We ran r2SCAN+rVV10 on the band of the rock of CH3 bonded to Si (mixed with the antisymmetric Si-C stretch of CH3 bonded to Si; the 2nd highest in wavenumber of 3 such; 2 modes per cell) at the reacting site after the step SiMe3* → SiMe2* + Me* (earlier: SiMe3(NMe2) dissociates at its bond to NMe2) on bare Ir(111) (1.0 nm² cell) (remark: the product may have lower forms) and found that its band composition (share of the assigned motion) is 72 %.
When substitutional Nb on the W site in amorphous W₅₀Si₂₀N₃₀ (unweighted average over sites) is calculated with PBEsol on r2SCAN geometries (remark: not checked against measurements; a learned potential made the glass), the E_sub (vs. bulk Nb and bulk W) is -1.11 eV.
When the etch step CF4(g) → CF3 (on 1 O) + F (on 1 Sn) (CF4 breaking its C-F bond) on clean rutile SnO₂(110) surface (1.29 nm² surface cell) is calculated with HSE06-D3(BJ)//r2SCAN+rVV10 (remark: not checked against measurements; sensitive to the slab's thickness), the barrier height ΔE‡ above the adsorbed pre-reaction complex is 2.11 eV, the E(TS) − E(separated reactants) is 1.78 eV, the E_a (reverse) is 3.67 eV and the overall reaction barrier, taken as the greatest climb from any state to one after it is 2.11 eV.
When the Be_Ga-Hᵢ complex in monoclinic Ga₂O₃ (charge +1, spin 1/2, on the Ga site with 4 O at a mean 1.84 Å, about C1 symmetry, nucleus: H with 1 O at 0.97 Å, part of the defect, 3.14 Å from the atom with the most spin) is calculated with r2SCAN on HSE06 geometries, the isotropic ¹H HFCC a_iso is -0.79 MHz, the axial component b of the ¹H hyperfine tensor (with A∥ = a + 2b) is 1.80 MHz and the spin density integrated over the atom's Voronoi cell is 0.001 electrons.
When the recoil ejection of HfS from the surface of S-substituted monoclinic HfO₂(1̄11) (3.1 S/nm² on O sites, starting from the bare surface) (outward-normal kick to the whole HfS group incl. shared ligands, 4 Hf-O, 1 Hf-S and 1 S-Hf bonds to the surface, Hf 1.48 Å below the highest atom, 1.31 nm² cell, 0 K) is calculated with RPBE on r2SCAN geometries (remark: not checked against measurements), the unrelaxed removal energy of neutral HfS (all atoms fixed) is 14.95 eV.
We ran r2SCAN on HSE06 geometries on the B_Si-N_O complex in Si₂N₂O (Cmc2₁) (charge 0, spin 1, about C1 symmetry, nucleus: N with 1 B at 1.59 Å and 1 Si at 1.80 Å, part of the defect and with the most spin) (remark: in a test radical the isotropic part was over 25% off the all-electron value) and found that its ¹⁴N isotropic hyperfine coupling constant is 46.1 MHz and its axial part b of the ¹⁴N hyperfine interaction (A∥ = a_iso + 2b) is -19.3 MHz.
When O interstitial in an amorphous In-Ga mixed oxide (In:Ga = 1:1 by moles of metal) (at a site where it rests at charge 0 as a peroxide ion, with O bonded to Ga at 1.89 Å, In at 2.21 Å, and O bonded to In at 2.15 Å, Ga at 2.27 Å, In at 2.37 Å, Fermi level at the conduction band minimum, against ½O2) is calculated with r²SCAN (remark: a learned potential made the glass; not checked against measurements, and a related check on crystals missed; one site in one model), the charged-state formation energy (q = -2) is -0.90 eV.
We ran LDA on wurtzite AlN with Ga on 4.17% of the cation sites and Lu on 4.17% of the cation sites (stress-free, one quasi-random Al44Ga2Lu2N48 cell, uniform polarization reversal through the layered hexagonal structure) (remark: not checked against measurements) and found that its ferroelectric switching barrier is 196.0 meV per formula unit, its energy difference between the reversed and initial states at fixed dopant positions is 0.8 meV per formula unit and its spontaneous polarization P_s (half the switched charge along c) is 133.1 μC/cm².
When an O atom (bonded to 3 In and 1 Zn; 3.59 Å from the defect) at an O vacancy holding one H (charge -1; as H on metal; the missing O was bonded to 1 In and 2 Zn; nearest metals Zn at 1.7 Å, Zn at 1.9 Å, In at 2.1 Å, Zn at 3.3 Å and Zn at 3.5 Å) in In-Zn-O in the amorphous phase (In:Zn at. ratio 1:1) is calculated with LAK on r2SCAN geometries (remark: such values missed their lab check; a learned potential made the glass; it may ionize in a larger cell; metals trap two of the electrons, and in HSE06 such forms are almost never as stable as charge +1), the ¹⁷O quadrupolar coupling constant C_Q is -3.10 MHz.
We ran B3LYP-D4/C-PCM on the third TS of H₂F₃⁻-induced Si–N bond scission in aqueous Si(NHSiH₃)F₂-NHSiH₃ (a molecular model of silicon nitride) (3 further explicit waters, etchant at 1 mol/L, associative path; at this point: Si-F forms and H transfer) and found that its internuclear distance of the scissile Si–N bond to the leaving group is 1.731 angstrom, its imag. freq. (abs. value) is 81 1/cm, its incipient Si–F bond length is 2.553 angstrom and its entering group–reaction centre–leaving group angle is 177 deg.
When the etch step *ZrBr + HBr(g) → *ZrBr-Br + H (on 1 O), where Br is shared with Zr (HBr splitting its H-Br bond; once the site has reacted with 1 HBr) on bare monoclinic ZrO2(001) (1.07 nm² cell) is calculated with rev-vdW-DF2//r2SCAN+rVV10 (remark: not checked against measurements; the surface is metastable, as it has a lower form), the E_ads of the reactant (negative if bound) is -0.43 eV and the reaction energy from separated reactants to product is -1.17 eV.
When the recoil ejection of I from the surface of initially clean Cu(111) surface with I at a coverage of 6.1 × 10¹⁴ cm⁻² (I knocked outward at 0° to the surface normal, no atom higher, 3 I-Cu bonds to the substrate, 0.66 nm² supercell at 0 K) is calculated with r²SCAN (remark: this method missed its lab check on differences between elements' cohesive energies), the energy cost of removing a neutral iodine atom with all atomic positions fixed is 2.84 eV.